Task: estimate the r²SCAN result for the (110) face of NbPdZr2 [P4/mmm] (thickness t = 7.1 Å).
Answer: ⟨d_NN⟩ 2.851 angstrom, separation of the film's two opposite outermost atomic planes 4.744 angstrom and min. internuclear distance 2.775 angstrom

Task: estimate the GGA-PBEsol result for the (110) surface of Au2GaSb [I-42d] (8.0 Å film).
Answer: ⟨d_NN⟩ 2.591 angstrom, separation of the film's two opposite outermost atomic planes 7.145 angstrom and min. internuclear distance 2.477 angstrom

Task: estimate the r²SCAN result for the (11-20) face of Ga2Ir2MgSc [P-3m1] (thickness t = 8.7 Å).
Answer: ⟨d_NN⟩ 2.568 angstrom, separation of the film's two opposite outermost atomic planes 7.059 angstrom and min. internuclear distance 2.457 angstrom

Q: What does r²SCAN give for the (101) face of AuV8 [I4/mmm] (thickness t = 8.7 Å)?
A: The ⟨d_NN⟩ is 2.435 angstrom, the separation of the film's two opposite outermost atomic planes is 7.250 angstrom and the min. internuclear distance is 2.257 angstrom.

Task: estimate the GGA-PBEsol result for the (110) face of FePt5 [P4/mmm] (thickness t = 3.9 Å).
Answer: ⟨d_NN⟩ 2.625 angstrom, separation of the film's two opposite outermost atomic planes 1.898 angstrom and min. internuclear distance 2.546 angstrom

Q: What does HSE06+D3 give for a sheet of As2O3 [C2] (3 layers)?
A: The ⟨d_NN⟩ is 1.774 angstrom, the thickness excluding van der Waals radii is 10.92 angstrom and the mean layer spacing is 4.645 angstrom.

Task: estimate the HSE result for the (010) face of Ba3WO6 (tribarium tungstate) [C2/m] (thickness t = 9.1 Å).
Answer: ⟨d_NN⟩ 2.119 angstrom, separation of the film's two opposite outermost atomic planes 8.550 angstrom and min. internuclear distance 1.806 angstrom

Task: estimate the GGA-PBEsol result for the (100) face of Al2BaSn2 [I4/mmm] (thickness t = 4.7 Å).
Answer: ⟨d_NN⟩ 2.971 angstrom, separation of the film's two opposite outermost atomic planes 2.797 angstrom and min. internuclear distance 2.808 angstrom

Task: estimate the HSE result for the (11-20) face of ordered Hg0.25Zn0.75Se [P3m1] (thickness t = 6.1 Å).
Answer: ⟨d_NN⟩ 2.437 angstrom, separation of the film's two opposite outermost atomic planes 4.730 angstrom and min. internuclear distance 2.383 angstrom

Task: estimate the r²SCAN result for the (11-20) face of GaHf2N [R-3m] (thickness t = 6.4 Å).
Answer: ⟨d_NN⟩ 2.297 angstrom, separation of the film's two opposite outermost atomic planes 4.768 angstrom and min. internuclear distance 2.099 angstrom

Q: What does r²SCAN give for the (010) face of NNi2Sn2Sr2 [C2/m] (thickness t = 10.4 Å)?
A: The ⟨d_NN⟩ is 2.219 angstrom, the separation of the film's two opposite outermost atomic planes is 8.542 angstrom and the min. internuclear distance is 1.699 angstrom.

Q: What does r²SCAN give for the (010) face of Fe2P2O7 (ferrous pyrophosphate) [C2/m] (thickness t = 4.0 Å)?
A: The ⟨d_NN⟩ is 1.612 angstrom, the separation of the film's two opposite outermost atomic planes is 2.526 angstrom and the min. internuclear distance is 1.522 angstrom.